Computed values

We ran r2SCAN on MnRhO₄ (space group I4₁md) and found that its formation energy with respect to competing phases is 22 meV/atom.
When Co₅TeO₈ (space group R-3m) is calculated with r²SCAN+U+rVV10, the computed E_g is 0.99 eV.